Simulation summary

[r²SCAN] amorphous gallium zinc oxide with an atomic Ga:Zn ratio of 1:1, Zn atom (bonded to 4 O; 3.38 Å from the defect) at an O vacancy (charge +2; the missing O was bonded to 2 Ga and 1 Zn; nearest metals Ga at 1.9 Å, Ga at 2.0 Å, Zn at 2.2 Å, Zn at 3.1 Å and Ga at 3.2 Å) (remark: such values missed their lab check; a learned potential made the glass): ⁶⁷Zn NMR quadrupolar coupling parameter C_Q = -17.6 MHz, η (EFG) = 0.65
[r2SCAN with semicore states] amorphous 2:3:1 indium-gallium-zinc oxide, Zn atom (bonded to 4 O at 1.96 to 1.99 Å), no defects, quench #2 (remark: such values missed their lab check; a learned potential made the glass): ⁶⁷Zn NMR quadrupolar coupling parameter C_Q = -20.3 MHz
[HSE06 on r2SCAN geometries] amorphous In-Zn oxide (In:Zn = 1:3), Zn atom (bonded to 4 O; 3.60 Å from the defect) at interstitial H (charge -1; as H on metal; nearest metals Zn at 1.7 Å, Zn at 1.7 Å, Zn at 2.6 Å, Zn at 2.6 Å and Zn at 2.7 Å) (remark: such values missed their lab check; a learned potential made the glass; usually not the lowest form at this charge): ⁶⁷Zn NMR quadrupolar coupling parameter C_Q = -13.3 MHz
[LAK on r2SCAN geometries] amorphous 2:1:1 indium-gallium-zinc oxide, Zn atom (bonded to 3 O; 3.80 Å from the defect) at an O vacancy holding one H (charge +1; as H on metal; the missing O was bonded to 1 In, 1 Ga and 1 Zn; nearest metals Ga at 1.8 Å, In at 2.3 Å, Zn at 2.6 Å, Ga at 3.3 Å and Zn at 3.5 Å) (remark: such values missed their lab check; a learned potential made the glass): ⁶⁷Zn NMR quadrupolar coupling parameter C_Q = 54.0 MHz